Calculated properties

compound  space group  method  result  experiment
BiOCl  R-3m  r²SCAN+rVV10  density 6.80 g/cm³; energy above competing phases 168 meV/atom; cohesive energy 3.57 eV/atom  BiOCl (bismoclite, P4/nmm): density = 7.72 g/cm³
TiSn4Ge3O12  P-1  r2SCAN meta-GGA  density 4.96 g/cm³; energy above competing phases 13 meV/atom; cohesive energy 5.05 eV/atom  -
LaRhPdP  Cmcm  r2SCAN meta-GGA  density 8.34 g/cm³; energy above competing phases 27 meV/atom; cohesive energy 5.37 eV/atom; states at Fermi level 0.63 per eV per atom  -
Zr6C5  C2/m  r2SCAN meta-GGA  density 6.39 g/cm³; energy above competing phases -15 meV/atom; cohesive energy 7.54 eV/atom; states at Fermi level 0.23 per eV per atom  -
RbCuTiO3  Cmcm  r²SCAN+rVV10  density 3.99 g/cm³; energy above competing phases 66 meV/atom; cohesive energy 5.35 eV/atom  -
Sm3Er2Pt2Pb  I-42m  r2SCAN meta-GGA  density 10.85 g/cm³; energy above competing phases 55 meV/atom; states at Fermi level 0.83 per eV per atom  -
TiSi6(BH4)4F24  C2  r2SCAN meta-GGA  density 1.79 g/cm³; energy above competing phases 24 meV/atom; cohesive energy 4.29 eV/atom  -
BeCrV5B7As2O32  P2  r²SCAN+rVV10  density 2.90 g/cm³; energy above competing phases 39 meV/atom; cohesive energy 5.87 eV/atom  -
Zr36BeAl17C18  P-6m2  r2SCAN meta-GGA  density 5.27 g/cm³; cohesive energy 6.37 eV/atom; states at Fermi level 0.317 per eV per atom  -
Hf7Ta2HgGa2C6Bi2  R-3m  r²SCAN+rVV10  density 12.28 g/cm³; energy above competing phases 22 meV/atom; cohesive energy 6.87 eV/atom; states at Fermi level 0.30 per eV per atom  -
KSrIrTaO6  F-43m  r2SCAN meta-GGA  density 7.95 g/cm³; energy above competing phases 28 meV/atom; cohesive energy 5.86 eV/atom; states at Fermi level 0.29 per eV per atom  -
BaSi7P10  P1  r²SCAN+rVV10  density 2.91 g/cm³; energy above competing phases -42 meV/atom; cohesive energy 4.34 eV/atom  -